DFT results

1. PbPS3, two-dimensional (2D) nanosheet: DFT (PBE) (remark: doubtful) directional harmonic mean hole mass ⟨1/mh*⟩⁻¹ 4.979 m_0
2. Y2Sc2GaN5 in C2/m, No. 12, on the lattice of Y2Sc2InN5: DFT (PBE) directional harmonic mean hole mass ⟨1/mh*⟩⁻¹ 0.425 m_0
3. HfSiC2 in P63mc, No. 186: DFT-LDA directional harmonic mean hole mass ⟨1/mh*⟩⁻¹ 0.384 m_0
4. H4NiO2BrCl in Cm: PBE+U (remark: doubtful) directional harmonic mean hole mass ⟨1/mh*⟩⁻¹ 1.096 m_0
5. MgZnO2 in P-4m2, No. 115, -1.6% biaxial strain in the (110) plane: r2SCAN meta-GGA directional harmonic mean hole mass ⟨1/mh*⟩⁻¹ 0.894 m_0, strain energy Es 2.145 meV/atom, ⟨σ∥⟩ (tension positive) -1.828 GPa
6. BC2P in P2221, No. 17: DFT (PBE) directional harmonic mean hole mass ⟨1/mh*⟩⁻¹ 0.298 m_0, arithmetic mean of the Voigt and Reuss shear moduli 260.3 GPa, Hill-averaged Young's modulus 580.1 GPa
7. TaNbO5 in P21/m, No. 11, +1.6% biaxial strain in the (001) plane, other dimensions held: DFT (PBE) directional harmonic mean hole mass ⟨1/mh*⟩⁻¹ 2.430 m_0, strain energy Es 6.949 meV/atom, ⟨σ∥⟩ (tension positive) 4.995 GPa
8. AlSiGeNbO8 in I-4m2, No. 119: DFT (PBE) directional harmonic mean hole mass ⟨1/mh*⟩⁻¹ 2.250 m_0
9. InAl3P2As2 in Pm, No. 6, +0.8% biaxial strain in the (001) plane: MS2 directional harmonic mean hole mass ⟨1/mh*⟩⁻¹ 0.254 m_0
10. macedonite (PbTiO3), +1.6% uniaxial strain along [110], other dimensions held: r2SCAN meta-GGA directional harmonic mean hole mass ⟨1/mh*⟩⁻¹ 0.543 m_0, strain energy Es 2.469 meV/atom, longitudinal stress in uniaxial tension (+) or compression (−) 4.202 GPa
11. Si2GeO6 in C222, No. 21, +2% biaxial strain in the (001) plane: GLLB-SC (remark: doubtful) directional harmonic mean hole mass ⟨1/mh*⟩⁻¹ 3.198 m_0
12. CsNaSn2Cl6 in P4/mmm, No. 123: DFT (PBEsol) directional harmonic mean hole mass ⟨1/mh*⟩⁻¹ 0.062 m_0